Simulation summary

formula & system & theory & remark & result \\
\hline
the reaction SiH3Cl* → SiH2Cl* + H* on Si-terminated IrSi(011) (axes b < a < c) precovered with 8.9 Cl per nm² & 1.57 nm² cell & RPBE//rev-vdW-DF2 & the saddle has no imaginary mode on a rigid slab; DFT didn't follow the whole path; the reactant is unbound in this method, so this means little & activation barrier from the adsorbed reactant 1.50 eV \\
a-TiSi$_{2}$O$_{6}$ & reaction Si-O + NH3 → Si-NH2 + H-O of one molecule with one Si-O bond, at one 1.66 Å bond picked for a low transition state, with the attacked Si bonded to 4 O, and the leaving O to 1 Si and 1 Ti at an angle of 142° to the bond & rev-vdW-DF2 on r2SCAN+rVV10 geometries & not checked against measurements; a learned potential made the glass; other bonds change too; the search is unsure in glasses with a metal; counted from a lower form of the glass & energy of the molecule beside the bond before it reacts (relative to the free gas and the empty glass) -0.18 eV \\